## SrPtBi<sub>2</sub> (space group Cmmm)
DFT-HSE06 results
remark: without LO-TO splitting
maximum zone-center phonon frequency (no LO-TO splitting): 153 cm^-1

## MnAlSn (space group Pnma), +1.6% biaxial strain in the (001) plane
DFT-r2SCAN results
lowest zone-centre optic mode frequency (negative when imaginary): 94.68 cm^-1

## Ba3Sr2SnS6 (space group C2)
DFT-r2SCAN results
volumetric mass density: 4.123 g/cm³
mean nearest-neighbor separation: 2.981 angstrom
lattice parameter a: 7.641 angstrom
unit cell dimension b: 13.23 angstrom
unit-cell edge length c: 7.578 angstrom
angle β between the conventional lattice vectors a and c: 109.1 degrees

## K<sub>2</sub>Cd<sub>2</sub>SPo<sub>2</sub> (space group C2/m)
DFT-PBEsol results
effective mass of electrons: 0.11 m₀

## Sr<sub>4</sub>SnTe<sub>5</sub> (space group R-3m)
PBEsol0 results
volume per atom: 35.3 Å³/atom

## Rb<sub>2</sub>AsOF<sub>5</sub> (space group I4mm), -0.5% biaxial strain in the (110) plane
DFT-PBEsol results
total (electronic + ionic) dielectric constant: 5.7

## Al4BAs3Sb2 (space group R3m)
DFT-PBEsol results
computed VBM–CBM gap: 0.00 eV

## SnGeSi4 (space group I-4m2)
GLLB-SC results
effective mass of electrons: 0.26 m₀

## scandium sesquisulfide (Sc<sub>2</sub>S<sub>3</sub>) (space group C2/m)
DFT-PBEsol results
computed VBM–CBM gap: 0.97 eV
experiment: Sc2S3 (Fddd): band gap 2.78 eV

## WPt2Ni (space group I4/mmm)
EAM (force field) results
lowest zone-centre optic mode frequency (negative when imaginary): 99.79 cm^-1

## RbSr<sub>2</sub>O<sub>6</sub>I (space group R-3)
DFT-HSE06 results
computed VBM–CBM gap: 4.50 eV

## Ni6AgSb (space group P-6m2)
DFT (LDA) results
net spin moment: 0.00 μ_B/atom

## CsNdS<sub>2</sub> (space group P6<sub>3</sub>/mmc), at 3 GPa
DFT-PBEsol results
volume per atom: 27.8 Å³/atom

## CaOF (space group C2/m)
DFT-r2SCAN results
computed VBM–CBM gap: 4.23 eV

## CsLi<sub>2</sub>TeCl (space group I4mm)
DFT-r2SCAN results
volume per atom: 29.4 Å³/atom

## YNiMnZn (space group R3m)
DFT-HSE06 results
net spin moment: 1.03 μ_B/atom

## ZrSi2O6 (space group P-31m)
DFT-PBEsol results
c<sub>13</sub>: 159.4 GPa
c<sub>33</sub>: 384.3 GPa
c<sub>44</sub>: 156.0 GPa
Hill-averaged Poisson ratio: 0.265
polycrystalline longitudinal sound velocity: 9.710 km s⁻¹
v<sub>t</sub> (polycrystal): 5.492 km s⁻¹

## MgZnSe2 (space group P-4m2), +1.5% biaxial strain in the (001) plane
PET-OMat-S (machine-learned potential) results
strain energy E<sub>s</sub>: 2.066 meV/atom
average in-plane stress (tensile positive): 0.857 GPa

## Mg<sub>2</sub>Cd<sub>3</sub>S<sub>3</sub>Te<sub>2</sub> (space group R3m)
DFT-r2SCAN results
lattice parameter a: 4.298 angstrom
unit-cell edge length c: 52.90 angstrom
volumetric mass density: 4.340 g/cm³
mean nearest-neighbor separation: 2.571 angstrom

## AgCuAl<sub>2</sub>O<sub>4</sub> (space group P-6m2), +1% biaxial strain in the (0001) plane
DFT-r2SCAN results
remark: without LO-TO splitting
maximum zone-center phonon frequency (no LO-TO splitting): 823 cm^-1

## CsLuSeTe (space group R3m)
DFT-PBEsol results
remark: without LO-TO splitting
maximum zone-center phonon frequency (no LO-TO splitting): 158 cm^-1

## Na2CaHfTe4 (space group P2/m)
DFT (LDA) results
lowest zone-centre optic mode frequency (negative when imaginary): 42.48 cm^-1

## LaAu<sub>2</sub>Al (space group R-3m)
rSCAN results
remark: doubtful: it includes the strain energy of another functional's geometry
formation energy per atom: -0.77 eV atom⁻¹

## In2GaBSb2As2 (space group Pmm2), on the lattice of In2GaBSb2P2
DFT-PBEsol results
density of states within about 0.2 eV of the Fermi energy: 0.121 states/eV per atom